DFT results

* orthorhombic ordered In₀.₅Al₀.₅P₀.₅As₀.₅ in Pmn2₁, (1 0 0) surface plane, film 10.2 angstroms in thickness: WC electron affinity χ 4.27 eV